Crystal	System	Theory	Remark	Calculated mean energy of the S p level in the gap (above the valence band edge) [eV]	Calculated bottom of the S p level in the gap (above the valence band edge) [eV]	Calculated top of the S p level in the gap (above the valence band edge) [eV]	S p gap-state occupancy [%]	Share on S of the S p level in the gap [%]
SnO2:S (P42/mnm, 3.12% of the O sublattice, [S] = 1.7×10²¹ cm⁻³)	periodic array of neutral dopants, at the undoped r2SCAN lattice, site symmetry m, no spin-orbit coupling	DFT-r2SCAN	not checked against measurements; another form is close in energy, and other methods may prefer it; the valence band edge is ill-defined	0.34	0.31	0.39	100	46
SnO2 (P42/mnm) with S on 2.08% of the O sites (1.1×10²¹ cm⁻³)	periodic array of neutral dopants, at the undoped r2SCAN lattice, site symmetry m, no spin-orbit coupling	DFT-r2SCAN	not checked against measurements; another form is close in energy, and other methods may prefer it; the valence band edge is ill-defined	0.31	0.27	0.34	100	45